DFT results

We ran LAK + Landauer transport on the Cu-decorated Σ5 (310)[001] symmetric tilt grain boundary in bcc W (substitutional at W site, 3.15 solute atoms/nm²) (remark: the same calculation in r2SCAN missed its lab check on pure metals' clean boundaries; may not be converged) and found that its specific resistance added to the clean boundary's is 0.39 fΩ m², its specific resistance is 1.68 fΩ m², its mean electron reflection probability is 56.3 % and its Landauer conductance per area is 0.3350 ×10¹⁵ S/m².